Simulation summary

r2SCAN meta-GGA predicts that Ga7N2P2As3 (R3m) (under biaxial strain of -0.75% in the (0001) plane) has a volume of 18.5 Å³ per atom.